Simulation summary

Task: estimate the transition-state theory on rev-vdW-DF2//r²SCAN+rVV10 result for the reaction O-WF5* + BH3 → O-WHF4* + BH2F (ligand swap with a co-reactant; following O-H* + WF6 → O-WF5* + HF; the grafted W is bonded to one O of the surface) on α-cristobalite SiO2(101) with 4.9 single silanols per nm² (1.63 nm² cell) (remark: not checked against measurements; a higher saddle may lie on the way; a lower path may exist; the products lie above the transition state).
Answer: log10 r (r in s⁻¹ per free site), from the gas phase at 1 Torr and 100 °C -1.1, log10 r (r in s⁻¹ per free site), from the gas phase at 1 Torr and 200 °C -0.6, log10 r (r in s⁻¹ per free site), from the gas phase at 1 Torr and 300 °C -0.2, log10 r (r in s⁻¹ per free site), from the gas phase at 1 Torr and 400 °C 0.0, log10(k/s⁻¹) from the adsorbed state at 100 °C -0.3 and log10(k/s⁻¹) from the adsorbed state at 200 °C 2.3